{"compound": "H2S adsorbed on bare monoclinic ZrO2(001)", "system": "coverage 0.93 per nm², intact", "method": "r2SCAN+rVV10", "remark": "the surface is metastable, as it has a lower form; at best metastable, as a reacted form is lower in r2SCAN+rVV10", "slab deformation energy [eV]": 0.14, "distortion energy of the adsorbate, E_dist,ads [eV]": 0.02, "interaction energy of the deformed adsorbate and surface [eV]": -1.15, "ΔE_c,nl on adsorption (nonlocal dispersion term) [eV]": -0.19, "ΔZPVE upon adsorption [eV]": 0.08, "largest harmonic wavenumber of the adsorbed species [cm⁻¹]": 2601}
{"compound": "Ti3AlC(001)/a-HfO2/Ti3AlC(001) MIM structure", "system": "Al atom (bonded to 1 O at 1.83 Å and 6 Ti at 2.71 to 3.16 Å; in the electrode's outer plane) in a stack", "method": "r2SCAN ΔSCF", "remark": "atoms' shifts narrowly missed their lab check; one small model of the interface; the stack's own moments are left out", "aluminum 2p photoelectron binding energy E_b below the Fermi level, calibrated to one experimental reference line [eV]": 72.67}
{"compound": "aqueous reaction CH3COOH + Si(OH)3(OAl(OH)2(H2O)) → Al(OH)2(OC(O)(CH3))(H2O) + Si(OH)4", "system": "1 mol dm⁻³ in pure water, undissociated forms, no explicit solvent", "method": "LC-ωPBE-D3(BJ)/SMD//B3LYP-D4", "remark": "checked against only a few measurements", "reaction free energy at 25 °C [kJ mol⁻¹]": 7.3}
{"compound": "C", "space_group": "Fd-3m", "system": "substitutional Si impurity next to a C vacancy, lowest-energy configuration for each charge state", "method": "DD-r2SCAN", "algebraically smallest eigenvalue of P_ij, the elastic dipole tensor, in the 0 charge state (positive if the crystal expands) [eV]": -18.1, "intermediate principal elastic dipole component, charge 0 (sign convention: positive = expansive) [eV]": 23.9, "P_1 in the 0 charge state (elastic dipole principal values ordered P_1 ≥ P_2 ≥ P_3, positive for dilatation of the crystal) [eV]": 23.9}
{"compound": "a shorted capacitor of polar (Pca21) Hf0.5Zr0.5O2 (111) between Ru(0001) electrodes", "system": "6 cation planes thick, ordered alloy, hcp Ru strained to fit the film, abrupt single-domain model, polarization counted from cubic fluorite, with La in place of all the outermost cations and 1/2 O removed for each outermost cation at its top interface, at the bottom electrode", "method": "r2SCAN+rVV10", "remark": "this method missed its lab check; includes any change in the interface's bonding", "Φ_n(P away from electrode) − Φ_n(P toward electrode) [eV]": -0.22, "n-type Schottky barrier shift for P away from the electrode relative to P toward it, rescaled to a thick ferroelectric layer [eV]": -0.22, "eff. screening length [angstrom]": -0.030}
{"compound": "dissociation of adsorbed HCO into adsorbed CH and O on Ir(211)", "method": "rev-vdW-DF2", "remark": "this method missed its lab check", "activation energy from the adsorbed reactant [eV]": 1.03}
{"compound": "gas-phase silylation Nb((CH3)3CN)(N(CH3)2)3 + Si2H6 → Nb((CH3)3CN)(N(CH3)2)2(SiH3) + SiH3N(CH3)2", "method": "ωB97X-D3(BJ)", "first reactant's reacting Nb–N bond length [angstrom]": 2.00, "Mayer's bond order for the reacting niobium-nitrogen bond in the first-listed reactant": 0.85, "atomic charge of Nb in the first reactant from Hirshfeld population analysis [e]": 0.78, "d(Si–Si) of the reacting bond in the second reactant [angstrom]": 2.33, "MBO of the reacting Si–Si bond in reactant 2": 0.95, "partial atomic charge (Hirshfeld) on the reacting silicon of the second reactant [e]": 0.2}
{"compound": "Gd,Ta-codoped polar orthorhombic HfO2 (Pca2₁) with 3.12% Gd and 3.12% Ta on the cation sites", "system": "stress-free, one Hf30GdTaO64 SQS, monodomain, 1 = long axis, 3 = polarization direction with fluorite as the nonpolar reference", "method": "DFT-HSE06", "remark": "not checked against measurements", "piezoelectric modulus d33 [pm/V]": -1.7, "piezoelectric modulus d31 [pm/V]": -4.5, "piezoelectric modulus d32 [pm/V]": -1.4, "piezoelectric modulus d15 [pm/V]": -3.6, "piezoelectric modulus d24 [pm/V]": 5.8, "d33,f piezo coefficient of a clamped thin film (c-axis direction) [pm/V]": -3.32}
{"compound": "single Sc atom on freestanding 1H-phase WS2 monolayer with both S atoms removed from each of two neighbouring columns", "method": "RPBE on r2SCAN+rVV10 geometries", "remark": "the same calculation in r2SCAN+rVV10 missed its lab check", "E_bind at the most favourable binding site, free-atom reference, positive when bound [eV]": 4.13, "transition-state energy for penetration relative to the free atom [eV]": -0.67, "most favourable site energy, adatom on the perfect sheet taken as zero [eV]": -2.94, "energy at the through-sheet saddle point with respect to an adatom on the defect-free sheet [eV]": 0.51}
{"compound": "monoclinic HfO2", "space_group": "P21/c", "system": "vanadium (V, which isn't a vacancy) on Hf's site, net spin 2 μB at charge -1 and 3 μB at charge -2", "method": "DD-r2SCAN", "remark": "the host also self-traps holes; such values missed their lab check", "vertical luminescence energy for valence-band hole capture, initial defect charge -2 [eV]": 3.83, "vertical optical ionization energy, hole to the valence band, initial charge state -1 [eV]": 6.13}
{"compound": "InGaZnO4 (amorphous, low density, 5.24 g/cm³)", "system": "Ga atom (bonded to 4 O at 1.82 to 1.88 Å) (the higher in coupling of 2 such), melt-quench model no. 5, without defects", "method": "r2SCAN with semicore states", "remark": "such values missed their lab check; a learned potential made the glass", "NQCC C_Q for Ga-71 [MHz]": 15.0}
{"compound": "[ZnCl2(OH)(H2O)]⁻(aq)", "system": "tetrahedral geometry, singlet state", "method": "ωB97M-V/SMD//B3LYP-D4 with no outer waters", "bond order between zinc and chlorine from Wiberg analysis": 0.24, "Wiberg index for the zinc–hydroxide bond": 0.22, "Wiberg bond index for Zn–O(aqua)": 0.09}
{"compound": "half-monolayer (2×1) phase of O in triply coordinated sites on Mo(110)", "system": "O atom (in C5H7O2; bonded to C, and to 3 Mo of the surface; one of 2 alike) of reacted acetylacetone (enol) (split into C5H7O2 (on Mo) and H (on Mo)), coverage 0.89 × 10¹⁴ cm⁻²", "method": "PBEsol ΔSCF on r2SCAN+rVV10 geometries", "remark": "its lab check passed, but had no case like this; other products may be lower", "binding energy of the O 1s photoemission line (zero at the Fermi level, calibrated using one measured line) [eV]": 532.46}
{"compound": "wurtzite AlN with 12.5% Zn on the cation sublattice compensated by V_N on 4.17% of N sites", "system": "stress-free, single Al42Zn6N46 special quasirandom structure, collective polarization reversal through the hexagonal-BN-like intermediate", "method": "DFT-PBEsol", "half of the polarisation reversal 2P_s along the c-axis [μC/cm2]": 122.7}
{"compound": "bare Ru(0001)", "system": "surface Ru atom (bonded to H and 9 Ru; level with the adsorbate-free surface's top heavy atom; one of 2 alike) beside reacted SiH2 (split into SiH (on Ru) and H (on Ru)), coverage 0.99 per nm²", "method": "r2SCAN ΔSCF on r2SCAN+rVV10 geometries", "remark": "its lab check passed, but had no case like this; other products may be lower", "binding energy of the Ru 3d5/2 photoemission line (zero at the Fermi level, calibrated using one measured line) [eV]": 279.68, "binding energy offset of the ruthenium 3d5/2 photoemission peak from the substrate's own peak [eV]": -0.32, "Ru 3d5/2 BE shift from the substrate line (initial-state part only) [eV]": -0.24, "final-state component of the Ru 3d5/2 CLS (referenced to the substrate line) [eV]": -0.08}
{"compound": "K interstitial in a-Nb2O5", "system": "q = +1, mean over supercells", "method": "r2SCAN+rVV10 on r2SCAN geometries", "remark": "not checked against measurements; a learned potential made the glass", "ΔE‡ for 10 Å migration from the lowest-energy site [eV]": 2.43}
{"compound": "aqueous conversion of [La(SO4)(H2O)7]⁺ (capped square antiprismatic, singlet, ligand bound by 2 sulfuryl O) to [La(SO4)(H2O)8]⁺ (capped square antiprismatic, singlet, ligand bound by 1 sulfuryl O)", "system": "balanced by liquid water; ligand, in any protonation state: sulfate", "method": "LC-ωPBE-D3(BJ)/SMD//B3LYP-D4 with no outer waters", "remark": "not checked against measurements", "change in standard Gibbs free energy at 25 °C [kJ mol⁻¹]": 18.2}
{"compound": "clean (110)-oriented NiAl surface", "system": "surface Al atom (bonded to 6 Ni and 4 Al, and to N of the adsorbate; level with the adsorbate-free surface's top heavy atom; one of 2 alike) beside adsorbed atomic N, coverage 1.08 × 10¹⁴ cm⁻²", "method": "RPBE ΔSCF on r2SCAN+rVV10 geometries", "remark": "its lab check passed, but had no case like this; its calibration, in a metal, may not carry over; a bond of the surface opens", "binding energy of the Al 2p3/2 photoemission line (zero at the Fermi level, calibrated using one measured line) [eV]": 72.93}
{"compound": "W", "space_group": "Im-3m", "system": "Br interstitial, in equilibrium with Br2 at 1 bar, compound phases excluded", "method": "PBEsol on rescaled r2SCAN geometries", "remark": "not checked against measurements; the small cell strains the interstitial, raising its energy", "base-10 logarithm of the solid solubility of bromine at 100 °C in atoms per matrix atom": -148.7, "base-10 logarithm of the solid solubility of bromine at 400 °C in atoms per matrix atom": -84.3, "base-10 logarithm of the solid solubility of bromine at 800 °C in atoms per matrix atom": -54.4}
{"compound": "surface reaction SiI3(a) → SiI2(a) + I(a) on the Si termination of TiSi(210) (unit cell axes b < c < a)", "method": "harmonic transition-state theory on rev-vdW-DF2", "remark": "this method missed its lab check on barriers; an adsorbate has partly split; further bonds break past the saddle", "log10 of the forward rate constant in s⁻¹ at 200 °C": 11.8, "log10 of the forward rate constant in s⁻¹ at 300 °C": 11.9, "log10 of the forward rate constant in s⁻¹ at 400 °C": 11.9}
{"compound": "Al", "space_group": "Fm-3m", "system": "free-standing 1.38 nm thick (111) film, 6 monolayers", "method": "DFT-r2SCAN", "density of states at the Fermi level [states/(eV atom)]": 0.443}
{"compound": "gas-phase reaction Hf(CH3)2Cp2 + cyclo[OSiH2OSiH2OSiH2] → Hf(OSiH2OSiH2OSiH2CH3)(CH3)Cp2", "system": "second reactant: a molecular model of a siloxane ring of three Si; surface modeled: silica", "method": "transition-state theory with Eckart tunneling on ωB97M-V//ωB97X-D3(BJ)", "remark": "not checked against measurements", "log10(k_∞/k_coll) at 100 °C": -18.2, "log10(k_∞/k_coll) at 200 °C": -16.0, "log10(k_∞/k_coll) at 300 °C": -14.6, "log10(k_∞/k_coll) at 400 °C": -13.5}
{"compound": "TiSi2", "space_group": "Fddd", "system": "Nb on Si's site, with a the shortest axis and c the longest", "method": "r2SCAN + defect scattering theory", "remark": "not checked against measurements", "average residual resistivity per at.% over crystal directions, dilute limit [μΩ cm per at.%]": 29.9, "residual resistivity increase per at.% of defects along [100], dilute limit [μΩ cm per at.%]": 28.8, "residual resistivity increase per at.% of defects along [010], dilute limit [μΩ cm per at.%]": 29.8, "out-of-plane (c-axis) residual resistivity per at.%, dilute limit [μΩ cm per at.%]": 31.1}
{"compound": "In-Ga-Zn oxide (amorphous, 10:1:1 metal atomic ratio)", "system": "In atom (bonded to 6 O; 2.84 Å from the defect) at interstitial H (charge -1; as a hydroxyl; nearest metals In at 2.6 Å, Ga at 2.7 Å, In at 2.7 Å, In at 2.7 Å and In at 2.8 Å)", "method": "HSE06 on r2SCAN geometries", "remark": "such values missed their lab check, which had only other elements; a learned potential made the glass; it may ionize in a larger cell; metals trap two of the electrons, and in HSE06 such forms are almost never as stable as charge +1", "¹¹⁵In quadrupolar coupling constant C_Q [MHz]": 235}